{"formula": "A7 Sb", "case": "+2% equibiaxial strain in (0001)", "xc": "r²SCAN", "polarization-averaged intraband plasma energy [eV]": 2.681, "free-carrier plasma energy in the ab plane [eV]": 3.006, "ωp ∥ c [eV]": 1.869, "bulk resistivity × MFP, directional mean [10⁻¹⁶ Ω m²]": 67.51, "in-plane ρλ product [10⁻¹⁶ Ω m²]": 55.96, "out-of-plane (c-axis) ρλ product [10⁻¹⁶ Ω m²]": 115.0}
{"formula": "Ag₂CuAl", "sg": "I4̄m2", "xc": "GGA-PBEsol", "polarization-averaged intraband plasma energy [eV]": 7.920, "free-carrier plasma energy in the ab plane [eV]": 8.411, "ωp ∥ c [eV]": 6.835, "bulk resistivity × MFP, directional mean [10⁻¹⁶ Ω m²]": 9.052, "in-plane ρλ product [10⁻¹⁶ Ω m²]": 8.174, "out-of-plane (c-axis) ρλ product [10⁻¹⁶ Ω m²]": 11.53}
{"formula": "rock-salt ScAs", "sg": "Fm-3m", "xc": "GGA-PBE", "polarization-averaged intraband plasma energy [eV]": 2.885, "bulk resistivity × MFP, directional mean [10⁻¹⁶ Ω m²]": 42.02, "isotropic Poisson ratio (VRH)": 0.241, "longitudinal wave velocity of the polycrystalline aggregate [km s⁻¹]": 5.721, "shear sound speed (polycrystalline) [km s⁻¹]": 3.342, "elastic Debye temperature θD [K]": 402.2}
{"formula": "RuCuAl4", "sg": "I422", "xc": "GGA-PBEsol", "polarization-averaged intraband plasma energy [eV]": 5.774, "free-carrier plasma energy in the ab plane [eV]": 6.386, "ωp ∥ c [eV]": 4.297, "bulk resistivity × MFP, directional mean [10⁻¹⁶ Ω m²]": 9.650, "in-plane ρλ product [10⁻¹⁶ Ω m²]": 8.002, "out-of-plane (c-axis) ρλ product [10⁻¹⁶ Ω m²]": 16.41}
{"formula": "D022 NbAl₃", "sg": "I4/mmm", "xc": "GGA-PBEsol", "remark": "doubtful", "polarization-averaged intraband plasma energy [eV]": 1.640, "free-carrier plasma energy in the ab plane [eV]": 1.585, "ωp ∥ c [eV]": 1.745, "out-of-plane (c-axis) ρλ product [10⁻¹⁶ Ω m²]": 65.52}